First-principles data

the reaction Ru(dmbd)(CO)3* → Ru(dmbd)(CO)2* + CO* on Ru(0001) precovered with 1.3 dmbd per nm², 1.59 nm² cell, dmbd: 2,3-dimethylbutadiene
functional: harmonic transition-state theory on RPBE//rev-vdW-DF2
remark: a ligand is bound by another atom than usual; may be too fast, as any rise to the separated fragments isn't counted
decadic logarithm of the forward rate coefficient in s⁻¹ at 200 °C: 13.0
decadic logarithm of the forward rate coefficient in s⁻¹ at 300 °C: 13.1
decadic logarithm of the forward rate coefficient in s⁻¹ at 400 °C: 13.1

the reaction CH3* → CH2* + H* on Mo(110) precovered with 7.1 CH3 per nm², 1.12 nm² cell
functional: harmonic transition-state theory on optB88-vdW//rev-vdW-DF2
remark: the same calculation in rev-vdW-DF2 missed its lab check on clean surfaces' barriers
decadic logarithm of the forward rate coefficient in s⁻¹ at 200 °C: 7.5
decadic logarithm of the forward rate coefficient in s⁻¹ at 300 °C: 8.5
decadic logarithm of the forward rate coefficient in s⁻¹ at 400 °C: 9.2